Within DFT (PBEsol), the band of the symmetric Si-Cl stretch of Cl bonded to Si (mixed with the Si-Si stretch of SiH bonded to two Cl and Si; one mode per cell) at the reacting site after the step SiH2Cl2(g) → SiHCl2* + H* (at two neighbouring top atoms (bare Si and bare Si)) on otherwise hydrogen-terminated Si(111) surface (A_cell = 1.2 nm²) (remark: not checked against measurements; the product may have lower forms; rough, from few k-points) is found to have an infrared intensity (per cell, summed over both in-plane directions) of 21 km/mol.